Computed values

compound & symmetry & theory & remark & transverse speed of sound in a polycrystal [km/s] & elastic Debye temperature [K] \\
\hline
KNaGe2H6 & Pm & PBEsol & - & 1.812 & 245.5 \\
Sc$_4$Pt$_4$Bi$_3$Sb & P-43m, No. 215 & PET-OMAD-S (machine-learned potential) & - & 2.138 & 254.1 \\
SrCaNi$_2$Ag$_2$Si$_4$ & C222, No. 21 & HISS & - & 3.016 & 385.2 \\
Pd$_4$Cu$_2$InSn & Cmmm, No. 65 & SevenNet-0 (machine-learned potential) & - & 1.580 & 213.0 \\
NaFeS2 & C2/m & PBEsol & not the ground state; doubtful & 2.196 & 277.2 \\
Ti3Pt3GeSi2 & Imm2 & PBEsol & - & 2.739 & 356.4 \\
GaSc3AlN5 & P1 & PET-MAD-S 1.6 (machine-learned potential) & - & 3.843 & 547.0 \\
TiNbSi & I4mm, No. 107 & PBEsol & - & 3.696 & 492.2 \\
Cs$_2$KNa$_3$H$_4$F$_2$ & C2, No. 5 & PBEsol & - & 1.948 & 238.3 \\
CaZn$_5$O$_6$ & C222, No. 21 & PBEsol & - & 2.499 & 362.2 \\
Cd$_3$Ga$_3$Sb$_3$SeS$_2$ & Cm, No. 8 & MACE-MPA-0 (machine-learned potential) & - & 1.949 & 212.3 \\
KInS & P21/m & PBEsol & - & 1.839 & 197.7 \\